Simulation summary

When a Zn atom (bonded to 4 O at 1.93 to 1.99 Å) in a-InGaZnO4 (low density, 4.75 g/cc) (defect-free, quenched sample 4) is calculated with r2SCAN (remark: such values missed their lab check; a learned potential made the glass), the C_Q(⁶⁷Zn) is -12.5 MHz and the electric field gradient asymmetry parameter is 0.42.